Formula & System & Method & Remark & E(0/-1) − E$_{v}$, m-HfO$_{2}$ [eV] \\
\hline
Hf on Si's site near the interface of monoclinic HfO2(001) on amorphous SiO2 & 0.9 Å into the amorphous SiO2 from interface 2, at a site bonded to 4 O & TASK & one site in one model; the same calculation in HSE06 missed its lab check & 5.29 \\